First-principles data

## isolated Mg adatom on Ag(111)
r2SCAN+rVV10 results
d_min(adatom–Ag) at the lowest-energy adsorption site: 2.71 Å
adsorption height at the most stable site, measured from the clean surface's topmost atom: 2.08 Å
Bader charge q in the most favorable site: 0.98 e
absolute value of the Hirshfeld-projected spin moment on the adatom, most stable site: 0.00 Bohr magnetons
E_hcp − E_fcc: 0.003 eV